## Zn and Hf co-doped wurtzite AlN (16.7% and 16.7% of cation sites, respectively), (0001) film at +3% biaxial strain, one quasi-random Al32Zn8Hf8N48 cell, single domain
DFT-PBEsol results
remark: not checked against measurements
elastic stiffness coefficient c11 (Voigt notation): 273 GPa
elastic stiffness coefficient c12 (Voigt notation): 116 GPa
elastic stiffness coefficient c13 (Voigt notation): 117 GPa
elastic stiffness coefficient c33 (Voigt notation): 178 GPa
elastic stiffness coefficient c44 (Voigt notation): 102 GPa

## beryllium-doped wurtzite Zn0.67Mg0.33O (8.33% of cation sites), stress-free, one quasi-random Zn28Mg16Be4O48 cell, single domain
hybrid DFT (HSE06) results
remark: not checked against measurements
elastic stiffness coefficient c11 (Voigt notation): 215 GPa
elastic stiffness coefficient c12 (Voigt notation): 115 GPa
elastic stiffness coefficient c13 (Voigt notation): 102 GPa
elastic stiffness coefficient c33 (Voigt notation): 203 GPa
elastic stiffness coefficient c44 (Voigt notation): 51 GPa

## Li and Ta co-doped wurtzite GaN (12.5% and 12.5% of cation sites, respectively), stress-free, one quasi-random Ga36Li6Ta6N48 cell, single domain
hybrid DFT (HSE06) results
remark: not checked against measurements
elastic stiffness coefficient c11 (Voigt notation): 281 GPa
elastic stiffness coefficient c12 (Voigt notation): 124 GPa
elastic stiffness coefficient c13 (Voigt notation): 87 GPa
elastic stiffness coefficient c33 (Voigt notation): 213 GPa
elastic stiffness coefficient c44 (Voigt notation): 84 GPa

## ZrO2 (polar orthorhombic Pca2₁) doped with Sc on 12.5% of the cation sublattice and charge-balanced by vacancies on 3.12% of O sites, stress-free, one quasi-random Zr28Sc4O62 cell, single domain, axis 1 the long one and 3 along the polarization as counted from fluorite
DFT (LDA) results
remark: not checked against measurements; the polar phase is strongly distorted
elastic stiffness coefficient c11 (Voigt notation): 310 GPa
elastic stiffness coefficient c22 (Voigt notation): 418 GPa
elastic stiffness coefficient c33 (Voigt notation): 422 GPa
elastic stiffness coefficient c23 (Voigt notation): 145 GPa
elastic stiffness coefficient c13 (Voigt notation): 109 GPa
elastic stiffness coefficient c12 (Voigt notation): 144 GPa

## Zn and Si co-doped wurtzite GaN (8.33% and 8.33% of cation sites, respectively), (0001) film at -2% biaxial strain, one quasi-random Ga40Zn4Si4N48 cell, single domain
DFT-PBEsol results
remark: not checked against measurements
elastic stiffness coefficient c11 (Voigt notation): 372 GPa
elastic stiffness coefficient c12 (Voigt notation): 157 GPa
elastic stiffness coefficient c13 (Voigt notation): 104 GPa
elastic stiffness coefficient c33 (Voigt notation): 415 GPa
elastic stiffness coefficient c44 (Voigt notation): 86 GPa

## ZrO2 (polar orthorhombic, Pca2_1) co-doped with Al on 6.25% and Gd on 6.25% of cation sites, with charge-compensating vacancies on 3.12% of the O sublattice, stress-free, one quasi-random Zr28Al2Gd2O62 cell, single domain, axis 1 the long one and 3 along the polarization as counted from fluorite
DFT-PBEsol results
remark: not checked against measurements; a more distorted form of the stress-free polar phase is lower
elastic stiffness coefficient c11 (Voigt notation): 293 GPa
elastic stiffness coefficient c22 (Voigt notation): 346 GPa
elastic stiffness coefficient c33 (Voigt notation): 325 GPa
elastic stiffness coefficient c23 (Voigt notation): 119 GPa
elastic stiffness coefficient c13 (Voigt notation): 100 GPa
elastic stiffness coefficient c12 (Voigt notation): 129 GPa

## Zn and Mo co-doped wurtzite AlN (12.5% and 4.17% of cation sites, respectively), stress-free, one quasi-random Al40Zn6Mo2N48 cell, single domain
DFT (r2SCAN) results
remark: not checked against measurements
elastic stiffness coefficient c11 (Voigt notation): 361 GPa
elastic stiffness coefficient c12 (Voigt notation): 134 GPa
elastic stiffness coefficient c13 (Voigt notation): 106 GPa
elastic stiffness coefficient c33 (Voigt notation): 324 GPa
elastic stiffness coefficient c44 (Voigt notation): 104 GPa

## polar orthorhombic (Pca21) HfO2 with Zr on 75% of the cation sites, with the dopants filling adjacent cation planes in turn, normal to the polar phase's a axis, stress-free, Zr24Hf8O64 cell, single domain, axis 1 the long one and 3 along the polarization as counted from fluorite
DFT-PBEsol results
remark: not checked against measurements
elastic stiffness coefficient c11 (Voigt notation): 375 GPa
elastic stiffness coefficient c22 (Voigt notation): 382 GPa
elastic stiffness coefficient c33 (Voigt notation): 370 GPa
elastic stiffness coefficient c23 (Voigt notation): 127 GPa
elastic stiffness coefficient c13 (Voigt notation): 114 GPa
elastic stiffness coefficient c12 (Voigt notation): 149 GPa

## polar orthorhombic (Pca21) Hf0.5Zr0.5O2 with Gd on 12.5% of the cation sites and compensating vacancies on 3.12% of the O sites, (111) film at 0% biaxial strain, one quasi-random Hf14Zr14Gd4O62 cell, single domain, axis 1 the long one and 3 along the polarization as counted from fluorite
DFT-PBEsol results
remark: not checked against measurements
elastic stiffness coefficient c11 (Voigt notation): 315 GPa
elastic stiffness coefficient c22 (Voigt notation): 362 GPa
elastic stiffness coefficient c33 (Voigt notation): 365 GPa
elastic stiffness coefficient c23 (Voigt notation): 129 GPa
elastic stiffness coefficient c13 (Voigt notation): 112 GPa
elastic stiffness coefficient c12 (Voigt notation): 137 GPa

## wurtzite AlN with Zn on 16.7% of the cation sites and Ge on 16.7% of the cation sites, stress-free, one quasi-random Al32Zn8Ge8N48 cell, single domain
r²SCAN+rVV10 results
remark: not checked against measurements
elastic stiffness coefficient c11 (Voigt notation): 371 GPa
elastic stiffness coefficient c12 (Voigt notation): 134 GPa
elastic stiffness coefficient c13 (Voigt notation): 102 GPa
elastic stiffness coefficient c33 (Voigt notation): 381 GPa
elastic stiffness coefficient c44 (Voigt notation): 104 GPa

## substoichiometric polar Pca2_1 ZrO2 with uncompensated oxygen vacancies occupying 3.12% of the O sublattice, stress-free, Zr32O62 cell, single domain, axis 1 the long one and 3 along the polarization as counted from fluorite
r²SCAN+rVV10 results
remark: not checked against measurements
elastic stiffness coefficient c11 (Voigt notation): 371 GPa
elastic stiffness coefficient c22 (Voigt notation): 370 GPa
elastic stiffness coefficient c33 (Voigt notation): 335 GPa
elastic stiffness coefficient c23 (Voigt notation): 117 GPa
elastic stiffness coefficient c13 (Voigt notation): 108 GPa
elastic stiffness coefficient c12 (Voigt notation): 149 GPa

## wurtzite ZnO with Cd on 50% of the cation sites, stress-free, one quasi-random Zn24Cd24O48 cell, single domain
hybrid DFT (HSE06) results
remark: not checked against measurements
elastic stiffness coefficient c11 (Voigt notation): 169 GPa
elastic stiffness coefficient c12 (Voigt notation): 107 GPa
elastic stiffness coefficient c13 (Voigt notation): 95 GPa
elastic stiffness coefficient c33 (Voigt notation): 156 GPa
elastic stiffness coefficient c44 (Voigt notation): 31 GPa

## wurtzite ZnS, stress-free, single domain
hybrid DFT (HSE06) results
remark: not checked against measurements
elastic stiffness coefficient c11 (Voigt notation): 123 GPa
elastic stiffness coefficient c12 (Voigt notation): 56 GPa
elastic stiffness coefficient c13 (Voigt notation): 43 GPa
elastic stiffness coefficient c33 (Voigt notation): 143 GPa
elastic stiffness coefficient c44 (Voigt notation): 29 GPa

## La-doped, O-deficient Pca2_1 ZrO2 with La on 6.25% of cation sites and O vacancies on 1.56% (charge-compensating) plus 1.56% (uncompensated) of the O sites, stress-free, one quasi-random Zr30La2O62 cell, single domain, axis 1 the long one and 3 along the polarization as counted from fluorite
hybrid DFT (HSE06) results
remark: not checked against measurements
elastic stiffness coefficient c11 (Voigt notation): 314 GPa
elastic stiffness coefficient c22 (Voigt notation): 364 GPa
elastic stiffness coefficient c33 (Voigt notation): 361 GPa
elastic stiffness coefficient c23 (Voigt notation): 120 GPa
elastic stiffness coefficient c13 (Voigt notation): 93 GPa
elastic stiffness coefficient c12 (Voigt notation): 121 GPa

## Hf0.5Zr0.5O2 (polar orthorhombic Pca2₁) doped with Y on 12.5% of the cation sublattice and charge-balanced by vacancies on 3.12% of O sites, (111) film at +2% biaxial strain, one quasi-random Hf14Zr14Y4O62 cell, single domain, axis 1 the long one and 3 along the polarization as counted from fluorite
DFT-PBEsol results
remark: not checked against measurements; the polar phase is strongly distorted
elastic stiffness coefficient c11 (Voigt notation): 278 GPa
elastic stiffness coefficient c22 (Voigt notation): 356 GPa
elastic stiffness coefficient c33 (Voigt notation): 360 GPa
elastic stiffness coefficient c23 (Voigt notation): 118 GPa
elastic stiffness coefficient c13 (Voigt notation): 87 GPa
elastic stiffness coefficient c12 (Voigt notation): 109 GPa

## polar o-ZrO2 with 6.25% of the cations replaced by Ge, (001) film at -2% biaxial strain, one quasi-random Zr30Ge2O64 cell, single domain, axis 1 the long one and 3 along the polarization as counted from fluorite
DFT (r2SCAN) results
remark: not checked against measurements
elastic stiffness coefficient c11 (Voigt notation): 378 GPa
elastic stiffness coefficient c22 (Voigt notation): 386 GPa
elastic stiffness coefficient c33 (Voigt notation): 412 GPa
elastic stiffness coefficient c23 (Voigt notation): 146 GPa
elastic stiffness coefficient c13 (Voigt notation): 115 GPa
elastic stiffness coefficient c12 (Voigt notation): 165 GPa